Computed values

Crystal & System & Theory & Remark & Bader charge of the reacting Si atom at the transition state [e] & Bader charge of the reacting O atom at the transition state [e] & Bader charge of the reacting Hf atom at the transition state [e] & Bader charge of the reacting I atom at the transition state [e] \\
\hline
amorphous SiO$_{2}$ with 4.1×10¹⁴ OH/cm² & reaction [C2H3O2]* + HfI4 → I* + [C2H3O2]HfI3 at a full inhibitor layer of acetic acid (bound by AcOH + OH* → C2H3O2* + H2O; 3.4 per nm²), less one molecule per cell,, surface cell area 1.45 nm² & r2SCAN+rVV10 & one patch of a glass that a learned potential made; the slab has a lower form & 3.30 & -1.39 & 2.17 & -0.55 \\